With HSE, we obtain for rock-salt NaF [Fm-3m] a calculated smallest valence-to-conduction band separation at the same k-point of 8.64 eV and a calculated band-gap energy (incl. SOC) of 8.62 eV. In the lab, NaF (Fm-3m) shows a band gap of 11.6 eV (NaCl structure) and a band gap of 12.0 eV (298 K, approximate value).

With HSE, we obtain for Ba4In6O13 [Iba2] a calculated smallest valence-to-conduction band separation at the same k-point of 1.65 eV and a calculated band-gap energy (incl. SOC) of 1.65 eV.

With HSE, we obtain for Sr3SbP [No. 14] a calculated smallest valence-to-conduction band separation at the same k-point of 1.29 eV, a calculated band-gap energy (incl. SOC) of 1.28 eV and a calculated lowest direct energy gap with spin–orbit effects of 1.28 eV.

Calculations on Eu2(CN2)Br2 [C2/m] with HSE yield a calculated smallest valence-to-conduction band separation at the same k-point of 3.17 eV.

With HSE, we obtain for Co3O2F4 [No. 2] a calculated smallest valence-to-conduction band separation at the same k-point of 2.01 eV.

Calculations on CuLaTe2 [No. 10] with HSE yield a calculated smallest valence-to-conduction band separation at the same k-point of 1.36 eV, a calculated band-gap energy (incl. SOC) of 0.72 eV and a calculated lowest direct energy gap with spin–orbit effects of 1.12 eV.

Calculations on Sr6Sb2AsP [P21/c] with HSE yield a calculated smallest valence-to-conduction band separation at the same k-point of 1.55 eV, a calculated band-gap energy (incl. SOC) of 1.47 eV and a calculated lowest direct energy gap with spin–orbit effects of 1.47 eV.

With HSE, we obtain for CuZn3InS5 [P1] a calculated smallest valence-to-conduction band separation at the same k-point of 2.18 eV and a calculated band-gap energy (incl. SOC) of 2.17 eV.

Calculations on Li3NpS3 [R-3] with HSE yield a calculated smallest valence-to-conduction band separation at the same k-point of 2.62 eV.

With GW (G0W0@r2SCAN), we obtain for ordered CdTe0.75Se0.25 [No. 25] a calculated smallest valence-to-conduction band separation at the same k-point of 1.60 eV, a quasiparticle renormalization factor Z at the VBM of 0.77, a quasiparticle weight at the conduction band minimum of 0.80, a calculated band-gap energy (incl. SOC) of 1.39 eV and a calculated lowest direct energy gap with spin–orbit effects of 1.39 eV.

With HSE, we obtain for ScFe2F9 [No. 164] a calculated smallest valence-to-conduction band separation at the same k-point of 5.71 eV.

Calculations on PuMnPbO5 [No. 15] with HSE yield a calculated smallest valence-to-conduction band separation at the same k-point of 1.66 eV.

With r²SCAN, we obtain for TlO2H [No. 31] a calculated smallest valence-to-conduction band separation at the same k-point of 0.46 eV and a calculated band-gap energy (incl. SOC) of 0.39 eV.

With r²SCAN, we obtain for Er2O2CN2 [No. 164] (remark: 4f levels left out) a calculated smallest valence-to-conduction band separation at the same k-point of 4.40 eV.

With HSE, we obtain for Hf3Ca2O8 [No. 12] a calculated smallest valence-to-conduction band separation at the same k-point of 5.97 eV, a calculated band-gap energy (incl. SOC) of 5.82 eV and a calculated lowest direct energy gap with spin–orbit effects of 5.96 eV.

With r2SCAN+U, we obtain for Pu3KRb2O12 [No. 166] a calculated smallest valence-to-conduction band separation at the same k-point of 1.45 eV and a calculated band-gap energy (incl. SOC) of 0.94 eV.

Calculations on V4NaO8 [No. 8] with HSE yield a calculated smallest valence-to-conduction band separation at the same k-point of 1.51 eV.

Calculations on GaK2SbBr6 [No. 146] with HSE yield a calculated smallest valence-to-conduction band separation at the same k-point of 1.36 eV, a calculated band-gap energy (incl. SOC) of 1.06 eV and a calculated lowest direct energy gap with spin–orbit effects of 1.07 eV.

Calculations on K2PbBi2O6 [C2/m] with HSE yield a calculated smallest valence-to-conduction band separation at the same k-point of 2.55 eV, a calculated band-gap energy (incl. SOC) of 2.31 eV and a calculated lowest direct energy gap with spin–orbit effects of 2.31 eV.

Calculations on RuRb2F6 [No. 164] with HSE yield a calculated smallest valence-to-conduction band separation at the same k-point of 2.50 eV.

With r2SCAN+rVV10, we obtain for Na2BiPuSe4 [P2/m] a calculated smallest valence-to-conduction band separation at the same k-point of 0.66 eV and a calculated band-gap energy (incl. SOC) of 0.38 eV.

With HSE, we obtain for PuLa2Sr3N6 [No. 12] a calculated smallest valence-to-conduction band separation at the same k-point of 1.56 eV.

With HSE, we obtain for Pu2NiO8 [No. 12] a calculated smallest valence-to-conduction band separation at the same k-point of 2.48 eV.

Calculations on MnCdCsCl6 [No. 5] with HSE yield a calculated smallest valence-to-conduction band separation at the same k-point of 2.06 eV.

Calculations on ThLi2Sb2 [No. 164] with r2SCAN+rVV10 yield a calculated smallest valence-to-conduction band separation at the same k-point of 1.25 eV and a calculated band-gap energy (incl. SOC) of 0.63 eV.

Calculations on AlOsTaMg [No. 216] with HSE yield a calculated smallest valence-to-conduction band separation at the same k-point of 1.53 eV, a calculated band-gap energy (incl. SOC) of 0.96 eV and a calculated lowest direct energy gap with spin–orbit effects of 1.43 eV.

With HSE, we obtain for RuMg2CaH8 [No. 164] a calculated smallest valence-to-conduction band separation at the same k-point of 4.52 eV and a calculated band-gap energy (incl. SOC) of 3.67 eV.

With r2SCAN+rVV10, we obtain for SrRbCs2Br5 [No. 71] a calculated smallest valence-to-conduction band separation at the same k-point of 4.18 eV.

Calculations on KSbTe2S6 [No. 146] with HSE yield a calculated smallest valence-to-conduction band separation at the same k-point of 1.69 eV, a calculated band-gap energy (incl. SOC) of 1.46 eV and a calculated lowest direct energy gap with spin–orbit effects of 1.52 eV.

Calculations on GeSb [C2/m] with HSE yield a calculated smallest valence-to-conduction band separation at the same k-point of 0.60 eV, a calculated band-gap energy (incl. SOC) of 0.41 eV and a calculated lowest direct energy gap with spin–orbit effects of 0.58 eV.

Calculations on Na2Sb4O7 [No. 15] with HSE yield a calculated smallest valence-to-conduction band separation at the same k-point of 4.25 eV, a calculated band-gap energy (incl. SOC) of 4.03 eV and a calculated lowest direct energy gap with spin–orbit effects of 4.24 eV.

With r²SCAN, we obtain for AlIrZrMg [No. 216] a calculated smallest valence-to-conduction band separation at the same k-point of 1.70 eV and a calculated band-gap energy (incl. SOC) of 1.15 eV.